Calculated properties

compound & space group & system & functional & remark & result \\
\hline
Si2N2O & Cmc21 & C on N's site next to interstitial H, charge -1, spin 1/2, about C1 symmetry, nucleus: C with 1 H at 1.76 Å and 3 Si at 1.77 to 1.78 Å, part of the defect, 1.76 Å from the atom with the most spin & r2SCAN on HSE06 geometries & this charge is never the stable one & local spin population from Voronoi analysis 0.354 electrons \\
polar orthorhombic (Pca21) ZrO$_{2}$ with Y on 3.12% of the cation sites and Nb on 3.12% of the cation sites & - & stress-free, one quasi-random Zr30YNbO64 cell, uniform polarization reversal with the polar and spacer layers swapping roles & r2SCAN+rVV10 & not checked against measurements & E$_{reversed}$ − E$_{initial}$ (dopants fixed in place) 0.2 meV per formula unit; ½ΔP on switching, c-axis component 53.3 μC/cm² \\
SiO$_{2}$ on (1-100) 4H-SiC & - & C atom (bonded to 3 Si at 1.84 to 1.85 Å; 0.0 Å from the defect's centre; 1.4 Å into the 4H-SiC from the interface) at a C dangling bond (backed by three Si) (charge 0; spin moment 1 μB; 1.4 Å into the 4H-SiC from the interface) in a stack & hybrid DFT (HSE06) & one small model of the interface & ground-state IAO charge of C -0.83 e \\
the reaction Ru(CH3C(O)CHC(CH2)O)(acac)(CO)2* → Ru(acac)(CO)2* + CH3C(O)CHC(CH2)O* on Ru(0001) & - & acac: acetylacetonate & harmonic transition-state theory on r2SCAN+rVV10//rev-vdW-DF2 & the same calculation in rev-vdW-DF2 missed its lab check on barriers; no saddle, as the path falls straight to the products & log10 of the forward rate coefficient in s⁻¹ at 200 °C 7.0; log10 of the forward rate coefficient in s⁻¹ at 300 °C 7.9; log10 of the forward rate coefficient in s⁻¹ at 400 °C 8.5; log10 of the reverse reaction rate per site in s⁻¹ at unit coverages and 300 °C 3.6 \\
gas-phase reaction e + CH$_{3}$CF$_{2}$ → CH$_{3}$⁺ + CF$_{2}$ + 2e & - & parent molecule: 1,1-difluoroethyl radical & r2SCAN-D4//ωB97X-D3(BJ) & not checked against measurements & thermochemical reaction threshold ΔE(0 K) 12.86 eV \\
distorted, bare (100) slab of cubic TaN & - & C atom (bonded to H and 2 O, and to N of the surface) of intact adsorbed HCOOH, coverage 0.65 per nm² & r2SCAN on r2SCAN+rVV10 geometries & the thin slab distorts; the surface is metastable, as it has a lower form; at best metastable, as a reacted form is lower & ground-state Bader charge of C 1.32 e; C Bader charge (core-hole state, incl. hole charge) 0.21 e; adsorbate's uptake of Bader electrons in response to core ionisation (overstates the charge transfer) 1.01 \\
SiClN(CH$_{3}$)$_{2}$* → SiN(CH$_{3}$)$_{2}$* + Cl* on Si/Ti-terminated Ti$_{5}$Si$_{3}$(0001) & - & - & optB88-vdW//rev-vdW-DF2 & not checked against measurements; the program warned about an electronic state & reaction energy with each species adsorbed separately -0.89 eV \\
gas-phase insertion reaction of SiF$_{2}$ with TiF$_{4}$ giving Ti(SiF$_{3}$)F$_{3}$ & - & - & ωB97X-D3(BJ) & - & reaction entropy change ΔS at 298 K and a pressure of 1 bar -150.0 J/(mol K); reaction zero-point energy change ΔE$_{ZPE}$ 7.3 kJ mol⁻¹ \\
beryllium selenide (BeSe) & #216 & twin lamella three spacings thick on (111), both faces together & LDA on r2SCAN geometries & not checked against measurements & fault energy per unit area 22.5 mJ/m² \\
otherwise H-covered Si(001)-2×1, with its top layer of Ge & - & band of the rock of BH2 bonded to two Ge (mixed with the twist of BH2 bonded to two Ge; one mode per cell) at the reacting site after the step B2H6(g) → BH3* + BH3(g) (at the two atoms of one dimer (bare Ge and bare Ge)), 2.4 nm² cell & rev-vdW-DF2 & the product may have lower forms & harmonic frequency 600 1/cm \\
InAs (F-43m) with 6.25% of the In atoms replaced by Y (1.1×10²¹ cm⁻³) & - & periodic array of neutral dopants, at the undoped r2SCAN+rVV10 lattice, no spin-orbit coupling & TASK on r2SCAN geometries & the same calculation in HSE06 missed its lab check & theoretical dopant-induced band-gap change ΔE$_{g}$ between host-derived band edges 0.355 eV \\
amorphous Ga-Zn oxide (Ga:Zn = 5:1) & - & O atom (bonded to 4 Ga; 3.58 Å from the defect) at an O vacancy holding one H (charge -1; as H on metal; the missing O was bonded to 2 Ga and 1 Zn; nearest metals Ga at 1.2 Å, Ga at 1.8 Å, Zn at 2.5 Å, Ga at 3.3 Å and Ga at 3.3 Å) & HSE06 on r2SCAN geometries & such values missed their lab check; a learned potential made the glass; metals trap two of the electrons, and in HSE06 such forms are almost never as stable as charge +1; the sign means little, as η is near 1 & electric quadrupole coupling constant C_Q of the O-17 nucleus 1.35 MHz \\